Simulation summary

At the HSE level, the (010) surface of Sc6PAs5 [C2/m] (17.1 Å film) shows a WF of 4.33 eV.
According to r²SCAN, a HfPt$_3$Pd$_4$(010) slab [Immm] (8.0 Å thick) has a WF of 4.86 eV.
At the r²SCAN level, the (100) surface of Ca3Rh [Pnma] (7.6 Å film) shows a WF of 2.67 eV.
According to HSE, a NbFeIrAl(110) slab [F-43m] (4.3 Å thick) has a WF of 4.49 eV.
According to HSE, a Ni$_3$In$_4$(001) slab [C2/m] (4.9 Å thick) has a WF of 4.20 eV.
According to LDA, the (11-20) surface of Ru2CoCu [P-6m2] (6.5 Å film) has a WF of 4.49 eV.
At the EV93 level, an Au$_4$Cu(101) slab [I4/mmm] (11.3 Å thick) shows a WF of 4.30 eV.
At the mBEEF level, a LiCaSn(11-20) slab [P-6m2] (4.9 Å thick) shows a WF of 3.12 eV.
According to r²SCAN, the (001) surface of Ni2Cu [I41/amd] (5.2 Å film) has a WF of 4.86 eV.
According to TASK, a MgGa$_5$(100) slab [C2/m] (9.1 Å thick) has a WF of 3.95 eV.
According to optB86b-vdW, a TiBi$_2$(101) slab [I4/mcm] (6.7 Å thick) has a WF of 4.32 eV.
At the GGA-PBEsol level, a CaMgLa$_2$(110) slab [P4mm] (13.0 Å thick) shows a WF of 2.96 eV.